[DD-PBE0 + transition-state theory with r²SCAN prefactors] H2_i molecule in a-In-Ga-Zn-O at an In:Ga:Zn atomic ratio of 1:1:2, void-adjacent site average (remark: a learned potential made the glass; not checked against measurements): lg of the lowest-barrier H2 hop rate in s⁻¹ at 100 °C and charge 0 = 0.0, lg of the lowest-barrier H2 hop rate in s⁻¹ at 250 °C and charge 0 = 3.5, lg of the lowest-barrier H2 hop rate in s⁻¹ at 400 °C and charge 0 = 5.5
[HSE06 ΔSCF on r²SCAN geometries] quartz (silicon dioxide) (P3_221), interstitial oxygen neighboring interstitial hydrogen (O_i–H_i), charge +1, atom: Si with 4 O at 1.58 to 1.76 Å, 2.5 Å from the defect (remark: such values missed their lab check; the frozen core may make Si's shifts 10 to 20% too large): Si 2p core-level shift (CLS) referenced to the ideal bulk crystal = 1.71 eV
[ωB97M-V without VV10//ωB97X-D3(BJ)] gaseous NbCl4, name: niobium tetrachloride (remark: not checked against measurements): isotropic static electronic polarizability = 14.9 Å³
[HSE06 (partly with r²SCAN force constants) + T-matrix and Boltzmann transport] indium gallium zinc oxide (R3m), substitutional arsenic impurity at the indium site (AsIn), ordered structure, neutral defect, directionally averaged (remark: the same calculation in r2SCAN missed its lab check; the real, disordered material conducts heat much less well): kL (300 K, defect conc. 1e17 cm⁻³) = 25.4 W m⁻¹ K⁻¹, κL at 300 K with 1 × 10¹⁸ defects/cm³ = 25.3 W m⁻¹ K⁻¹, lattice thermal conductivity at 300 K for a defect concentration of 1 × 10¹⁹ cm⁻³ = 24.7 W m⁻¹ K⁻¹, 300 K lattice thermal conductivity at a defect density of 1E20 cm-3 = 21.3 W m⁻¹ K⁻¹, κ_lat(300 K) at a defect concentration of 1×10²¹ cm⁻³ = 13.3 W m⁻¹ K⁻¹
[RPBE] Co at the Σ9 (221)[1-10] symmetric tilt grain boundary in fcc Cu, one solute atom per 0.77 nm² (remark: only its sign in r2SCAN was checked against measurements): Rice-Wang change in work of separation per solute atom, solute at its most stable site on either fracture surface (negative if embrittling) = 0.04 eV
[r²SCAN-D4/SMD//B3LYP-D4] aqueous oxidation of the Si-Si bond of SiH(OSiH3)2-SiH3 (a cluster model of silicon's native oxide) by peracetic acid, reactants plus 3 explicit H2O, etchant conc. 1 M, multistep oxidative route (remark: this method missed its lab check; the change with temperature is unreliable): log10 of the reaction rate per bond in 1/s from the Eyring equation at 80 °C with 1 M etchant = 3.4
[rev-vdW-DF2] single selenium vacancy in a freestanding 2H-WSe2 monolayer at a biaxial tensile strain of 2%: most stable charge state for EF at midgap = 0.00 e
[r²SCAN+rVV10] SnS-structured monolayer SnSe, at -1% biaxial strain, in a form with the polar displacement turned along the zigzag axis, on the polar form's lattice (remark: not checked against measurements): relative energy (polar phase set to zero) = 54.08 meV per 4-atom cell
[RPBE on rescaled r²SCAN geometries] molybdenum (Im-3m), free-standing 2.9 nm thick (110) film, 13 layers of atoms, upper face decorated with ordered hydrogen adatoms at an areal density of 7.1 nm⁻² (remark: this method missed its lab check on elements' work functions): WF (avg. of top and bottom faces) = 4.40 eV
[r²SCAN ΔSCF on r²SCAN+rVV10 geometries] β-Si3N4(0001) with 6.0 F and 6.0 NH per nm², C atom (in C4H12HfO4; bonded to 3 H and O; C-O 1.39 Å; one of 3 alike) of reacted Hf(OMe)4 (turned into C4H12FHfO4 (with F from the slab, on Si)), θ = 0.67 nm⁻² (remark: not checked against measurements; other products may be lower): C 1s binding energy shift relative to C bonded to 3 H and O in gas-phase Hf(OMe)4 = -0.61 eV, initial-state part of the C 1s shift (relative to C bonded to 3 H and O in gaseous Hf(OMe)4) = 0.23 eV, final-state (screening) part of the C 1s shift (relative to C bonded to 3 H and O in gaseous Hf(OMe)4) = -0.84 eV
[transition-state theory on HSE06-D3(BJ)//r²SCAN+rVV10] a-MoO3 surface (4.1 OH nm⁻²) representing the native oxide of molybdenum, reaction MoCl5 → MoCl4* + Cl* at a full inhibitor layer of aniline (bound by aniline + OH* → C6H6N* + H2O; 2.7 per nm²), supercell area 1.46 nm², p_gas = 10 Pa (remark: not checked against measurements; a structure isn't fully relaxed; from a constrained structure, not a true saddle; one patch of a glass that a learned potential made; with estimated vibrations): log10 of the rate constant from the adsorbed state in s⁻¹ at 400 °C = 11.1
[r²SCAN] InP (F-43m), in shear on (110) along [1-10], other stresses relaxed: volumetric strain at a shear strain of 21% = -1.4 %, volumetric strain at a shear strain of 24.5% = -2.0 %, volumetric strain at a shear strain of 28% = -2.7 %, volumetric strain at a shear strain of 31.5% = -3.5 %, volumetric strain at a shear strain of 35% = -4.4 %, volumetric strain at a shear strain of 38.5% = -5.6 %
[rev-vdW-DF2//r²SCAN+rVV10] (0001)-oriented GaN with +1.5% in-plane lattice strain and an otherwise H-covered surface, reaction NH2* + H* → NH3(g) (recombinative desorption) at two neighbouring top atoms (Ga-NH2 and Ga-H), fractional H surface coverage 0.75, slab supercell with 1.08 nm² surface area per side (remark: r2SCAN+rVV10 missed its lab check on barriers): energy barrier = 1.15 eV, activation energy of the reverse reaction starting from the adsorbed products = 0.53 eV, effective energy barrier including the desorption step (largest climb from any state to any later state) = 2.34 eV
[r²SCAN with semicore states] amorphous phase of In-Ga-Zn-O with 2:1:2 cation stoichiometry, O atom (bonded to 2 Ga and 1 Zn at 1.84 to 1.96 Å), defect-free quenched configuration #3 (remark: such values missed their lab check; a learned potential made the glass): ¹⁷O quadrupole coupling C_Q (eQV_zz/h) = 4.50 MHz
[r²SCAN on r²SCAN+rVV10 geometries] Pca2_1 HfO2 (111) slab in vacuum (4 cation layers), P along [001], double-sided H2O adsorption (4 per face) with 1 H⁺ removed at P+ and re-adsorbed at P−, all per 45 Å² cell (remark: not checked against measurements; some molecules are loosely bound and turn easily; sensitive to the arrangement of H): E_vac at the face with positive polarisation charge referenced to E_vac at the face with negative polarisation charge = 0.94 eV
[one-shot HSE06 on r²SCAN+rVV10 orbitals and geometries] Pca2_1 ZrO2 (001) slab in vacuum (6 cation layers), polarization along c, 1 OH⁻ adsorbed on the positive surface and 1 H⁺ on the negative surface per 27 Å² cell (remark: not checked against measurements; sensitive to the arrangement of H; the k-mesh can miss a band edge): ionisation energy EI on the P+ side = 7.20 eV, VBM depth below the vacuum level of the negative polar face = 7.23 eV, Eea (positively polarised face) = 2.31 eV, depth of the conduction band minimum below the vacuum level of the negative polar face = 2.34 eV, calculated Eg (counting any surface states) = 4.9 eV